## Cs$_{4}$PbSnSe$_{6}$ in Cm, +3% biaxial strain parallel to (001)
rev-vdW-DF2 results
computed smallest direct gap: 1.011 eV

## GeZn$_{2}$O$_{3}$ in P3m1
HSE06@PBE results
computed smallest direct gap: 2.199 eV